Q: What does HSE06 give for ZnCdHg2SeS2Te (Pm) (remark: doubtful: it includes the strain energy of another functional's geometry)?
A: The E_mix (ref. Cd2Hg2SeS2Te and Zn2Hg2SeS2Te, both Pm) is 2.076 meV per atom.